First-principles data

Calculations on the polar Pca2₁ phase of Hf0.5Zr0.5O2 with 3.12 cat.% Mg and compensating vacancies on 1.56% of O sites ((111) film, in-plane biaxial strain 0%, a single quasi-random Zr16Hf15MgO63 configuration) with r2SCAN+rVV10 (remark: not checked against measurements) yield a direction-averaged clamped-strain static permittivity of 22.9, an out-of-plane static dielectric constant at fixed strain of 23.2, an orientationally averaged ε∞ of 4.83, a static dielectric tensor component ε11 at fixed strain, with 1 along the long axis a of 19.8, a low-frequency dielectric constant along [010], clamped cell of 24.4 and a κ along the polar axis c (static, fixed strain) of 24.6.